Computed values

When the (11-20) surface of KHBr2 (space group P63/mmc) (10.2 Å film) is calculated with HSE06, the ionisation energy is 7.29 eV. We ran HSE06+D3(BJ) on PoI4 (space group #2) and found that its calculated maximum gap around the Fermi energy is 2.322 eV and its calculated energy separation between the highest filled and lowest empty states is 2.322 eV. When ZrTi3Fe4H4 (space group #42) is calculated with r2SCAN, the polycrystalline Poisson's ratio ν (Hill average) is 0.306, the polycrystalline longitudinal elastic wave velocity v_l is 6.740 km s⁻¹, the transverse sound velocity v_t of the polycrystalline aggregate is 3.563 km s⁻¹ and the θ_D from elastic constants is 555.0 K. We ran PBEsol on a neutral In vacancy (V_{In}) (site 2 of 2) in YSc4In3N8 (space group #10) (32-atom host supercell) (remark: doubtful: the moment doesn't fit the electron count, so bands are partly filled on this k-mesh) and found that its cell spin magnetic moment is 0.709 μ_B and its maximum site-projected spin moment is 0.082 μ_B. We ran r2SCAN on CaAgO2 (space group #12) and found that its Voigt–Reuss–Hill shear modulus is 47.96 GPa, its aggregate Young's modulus Y (VRH) is 125.1 GPa, its polycrystalline Poisson's ratio ν (Hill average) is 0.304, its polycrystalline longitudinal elastic wave velocity v_l is 5.536 km s⁻¹, its transverse sound velocity v_t of the polycrystalline aggregate is 2.937 km s⁻¹ and its θ_D from elastic constants is 411.1 K. We ran PBEsol on Si substituting for Ga in Zr6AuGa (space group Pm-3) (1 in 4) and found that its energy of substitution is -0.43 eV. When a neutral Zn antisite on the In site (Zn_{In}) (2-fold site) in Rh2ZnIn5 (space group #84) (32-atom host supercell) is calculated with r2SCAN, the average outward movement of the atoms coordinating the defect site is -0.058 Å and the max. displacement of host atoms is 0.120 Å. We ran rSCAN on LaTlSeTe (11-20) (space group #160) (4.5 Å thick) and found that its ionisation energy is 5.19 eV. When SrCaAg (001) (space group #12) (7.2 Å thick) is calculated with r²SCAN+SOC, the E_vac − E_F is 2.77 eV. When Mg2TaN3 (space group #12) is calculated with r2SCAN, the hole effective mass (harmonic mean over directions) is 0.518 mₑ. We ran LDA on SrPt2SnAs (space group P21/m) (remark: doubtful: it includes the strain energy of another functional's geometry) and found that its E_f is -0.77 eV/atom. We ran PBEsol on the (100) surface of Ga3Al2P3Sb2 (space group Imm2) (8.1 Å film) and found that its surface energy per unit area is 0.71 J/m^2. We ran BEEF-vdW on CsRbNb2N4 (space group #216) and found that its V/N is 22.3 Å^3/atom. We ran HSE06 on a substitutional Al impurity at the In site (Al_{In}) in ordered In0.8Ga0.2P (space group #82) (25% Al substitution) and found that its calculated maximum gap around the Fermi energy is 2.102 eV and its calculated energy separation between the highest filled and lowest empty states is 2.102 eV. Measurements on undoped In0.8Ga0.2P (alloy, F-43m) find a band gap of 1.54 eV (single crystal, 300 K, direct, absorption). We ran PBEsol on Hf3C2O (100) (space group #12) (4.9 Å thick) and found that its E_vac − E_F is 3.00 eV. When a substitutional Ga impurity at the Ge site (Ga_{Ge}) in HfCoGe (space group #129) (site fraction 1/8) is calculated with HISS, the density of states within about 0.4 eV of the Fermi energy is 0.404 states/eV per atom. When Cu2Sb2O2SSe (space group #99) is calculated with r2SCAN, the hole effective mass (harmonic mean over directions) is 0.410 mₑ. We ran r2SCAN on a neutral B vacancy (V_{B}) in Ta2FeB2 (space group #127) (30-atom host supercell) and found that its density of states within about 0.4 eV of the Fermi energy is 0.403 states/eV per atom, its spin polarisation in the vicinity of the Fermi level is 21.59 %, its cell spin magnetic moment is 9.72 μ_B and its maximum site-projected spin moment is 1.971 μ_B. We ran MS0 on Tl2WCl4Br2 (110) (space group #12) (11.4 Å thick) (remark: doubtful: it includes the strain energy of another functional's geometry) and found that its surface energy per unit area is 0.06 J/m^2. When BaLaFeO4 (100) (space group #107) (7.5 Å thick) is calculated with PBEsol, the E_vac − E_F is 3.11 eV. When the (11-20) surface of SrSnS3 (space group R-3) (6.8 Å film) is calculated with r2SCAN, the surface energy per unit area is 0.33 J/m^2. We ran mBEEF on V2O5 (space group P-1) and found that its calculated band gap E_g is 1.91 eV. Experimentally, V2O5 (Pmmn) has a band gap of 2.3 eV. We ran r2SCAN on the (10-10) surface of Li2ZrF6 (space group P-31m) (12.9 Å film) and found that its EA is 1.83 eV. We ran r2SCAN on a neutral Mg vacancy (V_{Mg}) (6-fold site) in Mg2SiGeO6 (space group #1) (30-atom host supercell) and found that its average outward movement of the atoms coordinating the defect site is 0.185 Å and its max. displacement of host atoms is 1.450 Å. We ran r2SCAN on Cs2Sn2O3 (space group #166) and found that its E_f is -1.56 eV/atom. When Sc6Ru5Ge (space group #71) is calculated with TM, the density of states within about 0.4 eV of the Fermi energy is 0.459 states/eV per atom. We ran PBEsol on YGe3 (110) (space group #63) (11.8 Å thick) and found that its E_vac − E_F is 3.14 eV. We ran PBEsol on a (100) film of Ag2Sn (about 7 Å thick, with In for the outermost Sn) (remark: doubtful) and found that its density of states within about 0.2 eV of the Fermi energy is 0.425 states/eV per atom. We ran r2SCAN on a substitutional vanadium impurity at the Ga site in Ga2S2Te (space group #109) (site fraction 1/12) and found that its calculated energy separation between the highest filled and lowest empty states is 1.028 eV. When CoPdCuSn (space group #156) is calculated with MACE-MPA-0 (machine-learned potential), the c11 is 94.12 GPa, the c12 is 108.1 GPa, the c13 is 68.98 GPa, the c33 is 125.8 GPa and the c44 is 27.77 GPa. When a 2D form of HfZr2S6 (space group #162) (2L) is calculated with LDA, the EA is 5.54 eV. We ran PBEsol on BiAlTe3 (space group #11) and found that its cell parameter a is 8.168 Å, its unit-cell edge length b is 4.141 Å, its cell parameter along the c axis is 10.71 Å, its crystal density is 5.675 g/cc, its avg. NN distance r_NN is 2.768 Å and its conventional unit-cell parameter β is 91.07 °.